hybrid DFT (HSE06) run on LiGaSeS [I2_12_12_1] finished: onset of the high-absorption region (α ≥ 10/μm) = 4.353 eV, 589 nm reflectivity = 15.38 %, refractive index at 589 nm = 2.290, extinction coefficient k at 589 nm = 0.000, refractive index at 193 nm = 2.779, extinction coefficient k at 193 nm = 1.487